[DFT-r2SCAN] Mo10Si5P (C2), neutral Si-on-Mo antisite (6-fold site), 32-atom cell: avg. 1NN radial relaxation around the defect (+ outward, − inward) = -0.043 angstrom, max. displacement of host atoms = 0.119 angstrom